Ir(111)-(2×2) with 0.25 ML of O in fcc sites, surface Ir atom (bonded to H and 9 Ir, and to Si of the adsorbate; 1.1 Å below the adsorbate-free surface's top heavy atom) beside reacted SiH4 (split into SiH2 (on Ir and O) and 2 × H (on Ir)), adsorbate coverage of 0.98 per nm²; PBEsol ΔSCF on r²SCAN+rVV10 geometries (remark: its lab check passed, but had no case like this; other products may be lower); Ir 4f7/2 binding energy (referenced to the Fermi level, calibrated to one measured line) 60.67 eV; Ir 4f7/2 core-level shift with respect to the substrate line -0.14 eV